compound & symmetry & system & observed & theory & remark & result \\
\hline
orthorhombic Mg$_2$CoAlO$_5$ & Ima2, No. 46 & - & - & DFT (r2SCAN) & - & largest on-site spin moment 0.000 Bohr magnetons \\
monoclinic ordered PtSi$_{0.25}$Ge$_{0.75}$ & Pm, No. 6 & - & - & DFT-PBE & - & average DOS within approximately ±0.2 eV of the Fermi level 0.241 states/eV per atom \\
SiO2 & P6422 & - & - & DFT-PBE & doubtful & reciprocal of the direction-averaged inverse hole effective mass 2.973 mₑ \\
orthorhombic ordered In$_{0.75}$Ga$_{0.25}$As$_{0.25}$Sb$_{0.75}$ & Amm2, No. 38 & - & - & PET-MAD-S 1.6 (machine-learned potential) & - & lowest zone-centre optic mode frequency (negative when imaginary) 36.03 cm⁻¹ \\
trigonal ordered Hg$_{0.5}$Zn$_{0.5}$S & P3m1, No. 156 & +1% (10-10) biaxial strain, out-of-plane dimension fixed & - & PBE+D3(BJ) & - & energy relative to the unstrained structure 2.111 meV atom⁻¹; mean in-plane stress σ$_∥$ (positive = tensile) 1.379 GPa \\
Mg3CdZn2S6 & Pm & - & - & SevenNet-0 (machine-learned potential) & - & G$_{VRH}$ 22.95 GPa; isotropic Young's modulus in the Voigt–Reuss–Hill (VRH) scheme 60.82 GPa; polycrystalline Poisson's ratio ν (Hill average) 0.325; polycrystalline longitudinal sound velocity 5.333 km s⁻¹; transverse acoustic velocity v$_T$ in polycrystalline form 2.715 km s⁻¹; Debye temperature (elastic) 320.4 K \\
trigonal CH & P-3m1, No. 164 & - & - & PBE+D3(BJ) & - & volume 6.3 Å3/atom \\
tetragonal In$_2$CO & P4/mmm, No. 123 & - & - & MACE-MPA-0 (machine-learned potential) & - & lowest zone-centre optic mode frequency (negative when imaginary) -44.02 cm⁻¹ \\
tetragonal IrPd$_2$NiGe$_2$ & P-4m2, No. 115 & under uniaxial strain of +0.8% in the [001] direction & - & PET-MAD-S 1.6 (machine-learned potential) & - & volume 14.5 Å3/atom \\
monoclinic YIn$_2$N$_3$ & C2/c, No. 15 & -3% isotropic strain within the (001) plane & - & DFT (r2SCAN) & - & volume 12.8 Å3/atom \\
monoclinic MnBr$_2$ (manganous bromide) & C2/m, No. 12 & shear strain of +4.5% between the [010] and [001] directions & - & LDA (VWN) & doubtful: it includes the strain energy of another functional's geometry & energy relative to the unstrained structure 0.330 meV atom⁻¹ \\
tetragonal SrLa$_4$HgSe$_8$ & I-4, No. 82 & - & - & DFT-PBE & - & enthalpy of formation -1.72 eV per atom \\
rhombohedral BiSbSeTe$_2$ & R3m, No. 160 & ε = +2.4% along [0001], all other strain components zero & - & PBE+D3(BJ) & - & energy relative to the unstrained structure 2.070 meV atom⁻¹; longitudinal stress in uniaxial tension (+) or compression (−) 0.989 GPa \\
Sc2GaN3 & P-3m1 & +2.4% biaxial strain in the (0001) plane & - & DFT (r2SCAN) & - & volume 11.1 Å3/atom \\
tetragonal CdP$_4$ (cadmium tetraphosphide) & P4$_1$2$_1$2, No. 92 & - & - & PET-OMat-S (machine-learned potential) & without LO-TO splitting & highest-frequency Γ mode without LO–TO splitting 441 cm⁻¹ \\
cubic calcium titanium trioxide & Pm-3m, No. 221 & - & CaTiO3 (Pnma): Debye temperature 750 K (calorimetric, from low-temperature heat capacity); CaTiO3 (orthorhombic, Pnma): transverse speed of sound 5.07 km/s (polycrystal); CaTiO3 (perovskite, Pnma): longitudinal speed of sound 8.84 km/s (isotropic aggregate) & PET-MAD-S 1.6 (machine-learned potential) & - & polycrystalline longitudinal sound velocity 9.277 km s⁻¹; transverse acoustic velocity v$_T$ in polycrystalline form 5.365 km s⁻¹; Debye temperature (elastic) 787.4 K \\